Calculations on K2Li3I5 [C2/m] (+5.4% shear strain between [001] and [010]) with MACE-MPA-0+D3(BJ) (machine-learned potential) yield an energy relative to the unstrained cell of 2.412 meV/atom and a shear stress of 0.434 GPa. Calculations on Pb2Si [P3m1, no. 156] with PET-MAD-S 1.6 (machine-learned potential) yield a lowest optical phonon at the zone centre (negative if imaginary) of 17.23 cm⁻¹. With HSE06, we obtain for CaAl2O4 [P21/m] (+1.6% biaxial strain in the (001) plane, other dimensions held) (remark: without LO-TO splitting) a highest zone-center phonon of 707 cm⁻¹. Calculations on PbBaSe2 [P4/mmm, no. 123] with LDA (remark: without LO-TO splitting) yield a highest zone-center phonon of 165 cm⁻¹. Calculations on AgSrSi3 [I4mm, no. 107] (biaxial ε_∥ = +1.2%, (110) plane) with r²SCAN-L yield a density of states within about 0.2 eV of the Fermi level of 0.238 states/eV per atom, an energy relative to the unstrained cell of 1.602 meV/atom and a mean in-plane stress, positive in tension of 1.228 GPa. With DD-RSH-CAM, we obtain for Al6Si5 [R-3c, no. 167] (biaxial ε_∥ = -0.8%, (0001) plane) a theoretical band gap of 0.67 eV. With r²SCAN, we obtain for AlScO3 [R3c, no. 161] a hole mass (harmonic mean over directions) of 1.129 m_e, a shear modulus (Hill average) of 110.6 GPa, a Young's modulus (Hill average) of 279.1 GPa, an elastic constant C11 of 404.5 GPa and an elastic constant C12 of 181.9 GPa. When AlScO3 (perovskite, Pnma) is measured, the shear modulus is 140 GPa (isotropic aggregate). Calculations on PtCoRuV [P-1, no. 2] with LDA yield a density of states within about 0.4 eV of the Fermi level of 0.899 states/eV per atom.